DFT results

bare Cu(111) surface relative to amorphous SiO2 with 4.1 OH nm⁻², initial uptake of bis(cyclopentadienyl)dimethylhafnium after the inhibitor trimethoxy(propyl)silane (100 Pa; a full layer wherever it stays), precursor pressure at the surface 10 Pa by transition-state theory on rev-vdW-DF2//r2SCAN+rVV10 (no better than guessing on published processes) (remark: this method missed its lab check on sticking probabilities; first steps on ideal surfaces, not a film's selectivity; one patch of a glass that a learned potential made; the limits are for a further step that takes 1 s or no time; the slab has a lower form; this approach missed its lab check on selectivity; uptake on Cu(111) may be too high) -> log10 uptake-rate ratio, Cu(111) over SiO2, at 150 °C (lower bound) -12.9, log10 uptake-rate ratio, Cu(111) over SiO2, at 250 °C (lower bound) -11.8, log10 uptake-rate ratio, Cu(111) over SiO2, at 350 °C (lower bound) -10.4, upper limit of the common logarithm of the uptake rate on Cu(111) divided by that on SiO2, 150 °C -7.3, upper limit of the common logarithm of the uptake rate on Cu(111) divided by that on SiO2, 250 °C -7.0, upper limit of the common logarithm of the uptake rate on Cu(111) divided by that on SiO2, 350 °C -6.4
clean GaSb(110) surface, reaction As (adatom) + Sb (top layer) → As (top layer) + Sb (adatom) (an adatom's exchange into the top layer), 1.58 nm² surface cell by rev-vdW-DF2//r2SCAN+rVV10 (remark: not checked against measurements; a lower path may exist) -> ΔE‡ 0.55 eV, reverse activation barrier E_a(rev) 0.81 eV, overall energy barrier (largest rise from any state to a later one) 0.61 eV
reaction IrH(PF3)4(g) + SiH4(g) → IrSi(s) + 4 PF3(g) + 5/2 H2(g) by rev-vdW-DF2 (remark: this method missed its lab check, putting depositions too far uphill) -> reaction energy (electronic) 0.48 eV, free energy of reaction, ΔG_r, at 200 °C and a partial pressure of 1 bar for each gas -2.94 eV, free energy of reaction, ΔG_r, at 300 °C and a partial pressure of 1 bar for each gas -3.58 eV, free energy of reaction, ΔG_r, at 400 °C and a partial pressure of 1 bar for each gas -4.22 eV
La/N co-doped CaTiO3 perovskite (1 La replacing Ca and 1 N replacing O per 8 f.u.), lowest-energy configuration found, zero stress, space group P1, pseudocubic axes with a ≤ b ≤ c by DFT-PBEsol (remark: the same calculation in r2SCAN+rVV10 missed its lab check; functionals disagree on how polar it is; the cell is polar, so this may be a frozen ferroelectric's response) -> soft-mode wavenumber along a 64 cm⁻¹, frequency of the b-polarised soft phonon 91 cm⁻¹, polar soft-mode frequency ω_SM along c 64 cm⁻¹, ratio of the soft-mode dielectric strength to the ionic permittivity along a 0.16, soft-mode fraction of the ionic dielectric constant along b 0.48, relative contribution of the soft mode to the lattice dielectric constant along c 0.48
free-standing (101) slab of polar orthorhombic (Pca21) HfO2 with 8 cation layers, c-axis polarization, substitution of 2 F for one O on both sides of the slab (2 per side, cell area 36 Å²) by r2SCAN+rVV10 (remark: not checked against measurements; it may have no barrier to the lower form; only metastable) -> projection of the mid-slab polar displacement onto its bulk direction, normalized by the bulk magnitude 49 %, modulus of the in-plane polar displacement u_IP (cations relative to anions, slab centre) 0.142 Å, cation off-centring towards the positive face, measured relative to the anions at the film centre 0.061 Å
amorphous In-Zn mixed oxide with a molar In-to-Zn ratio of 5:1, O atom (bonded to 3 In at 2.06 to 2.15 Å), pristine, quenched model 1 by DFT (r2SCAN) (remark: such values missed their lab check; a learned potential made the glass) -> ¹⁷O C_Q 3.71 MHz, EFG asymmetry parameter η 0.46
uncovered W(110) vs. NH2/NH-terminated amorphous Si3N4 (4.3 and 4.3 per nm² respectively), initial uptake of tetrakis(dimethylamido)molybdenum after the inhibitor aniline (100 Pa; a layer with a one-molecule gap in each cell wherever it stays), precursor pressure at the surface 10 Pa by transition-state theory on rev-vdW-DF2//r2SCAN+rVV10 (no better than guessing on published processes) (remark: this method missed its lab check on sticking probabilities; first steps on ideal surfaces, not a film's selectivity; one patch of a glass that a learned potential made; the reference surface relaxed to a lower form; the slab has a lower form; this approach missed its lab check on selectivity; uptake on W(110) may be too high) -> log10(R_W(110)/R_Si3N4) for uptake at 150 °C 7.3, log10(R_W(110)/R_Si3N4) for uptake at 250 °C 7.2, log10(R_W(110)/R_Si3N4) for uptake at 350 °C 7.1
gas-phase dissociative electron attachment e⁻ + Mo(NtBu)(OH)2 → Mo(NtBu)(OH) + OH⁻ by PBE0-D3(BJ)//ωB97X-D3(BJ) (remark: not checked against measurements; a ground state's spin is unsure) -> thermochemical reaction threshold ΔE(0 K) 2.40 eV
clean AlN(11-20) surface, reaction Ge (adatom) + Al (top layer) → Ge (top layer) + Al (adatom) (an adatom's exchange into the top layer), 1.07 nm² surface cell by r2SCAN+rVV10 (remark: not checked against measurements) -> net energy change on reaction, ΔE 1.18 eV
a-InGaZnO4 at a low density of 5.53 g/cm³, O atom (bonded to 1 In and 2 Ga; 3.13 Å from the defect) at an O vacancy (charge +2; the missing O was bonded to 1 Ga and 2 Zn; nearest metals Zn at 2.3 Å, Ga at 2.3 Å, Ga at 3.0 Å, Zn at 3.2 Å and Ga at 3.8 Å) by DFT (r2SCAN) (remark: not checked against measurements; a learned potential made the glass; includes a lasting rearrangement of the glass; without the cell's charged background, about 0.2 eV higher per unit of positive charge; with the core hole its sign may differ) -> O 1s binding energy shift in the initial-state approximation, relative to the O mean in the pristine film -0.04 eV, O 1s BE shift (initial state only, same atom, defective minus pristine) 0.10 eV
alpha-quartz SiO2 in P3221, C on Si's site next to Sn on Si's site, charge 0, C1 symmetry by DFT (r2SCAN) (remark: the structure may be metastable in r2SCAN) -> average C–O bond length over 4 bonds to the defect C 1.393 Å, total spin moment m_spin 0 Bohr magnetons
rutile TiO2 with 1 Ti replaced by Ge in a supercell of 16 formula units, stress-free, space group Fmmm, the ideal rutile cell's axes a ≤ b by r2SCAN+rVV10 (remark: not checked against measurements) -> unit-cell dimension a 4.574 Å, b-axis lattice constant 4.574 Å, lattice parameter c 2.948 Å, V/f.u. 30.84 Å3, largest deviation of α, β or γ from 90° 0.1 deg
antipolar orthorhombic (Pbca) ZrO2 with La on 12.5% of the cation sites, Ti on 6.25% of the cation sites and compensating vacancies on 3.12% of the O sites, stress-free, one quasi-random Zr26La4Ti2O62 cell by HSE06 on r2SCAN+rVV10 geometries (remark: not checked against measurements) -> calculated band gap (counting any defect levels) 4.8 eV
loss of H⁻ from SnH2Br on gas-phase electron attachment to leave neutral SnHBr by ωB97M-V//ωB97X-D3(BJ) (remark: not checked against measurements) -> thermochemical reaction threshold ΔE(0 K) 0.85 eV
Al/Sc-terminated Al3Sc(111) with adsorbed Sc(CH3NCH2) by rev-vdW-DF2 (remark: this method missed its lab check) -> formation energy relative to Sc(s), CH4(g), NH3(g) and H2(g) 1.06 eV
reaction Ru(C6H6)(chd)(g) + 6 AlH3(N(CH3)3)(g) → RuAl6(s) + 2 C6H6(g) + 6 N(CH3)3(g) + 10 H2(g), chd: 1,3-cyclohexadiene by RPBE//rev-vdW-DF2 (remark: this method missed its lab check, putting depositions too far uphill) -> reaction energy (electronic) -4.79 eV, free energy of reaction, ΔG_r, at 200 °C and a partial pressure of 1 bar for each gas -11.72 eV, free energy of reaction, ΔG_r, at 300 °C and a partial pressure of 1 bar for each gas -13.03 eV, free energy of reaction, ΔG_r, at 400 °C and a partial pressure of 1 bar for each gas -14.36 eV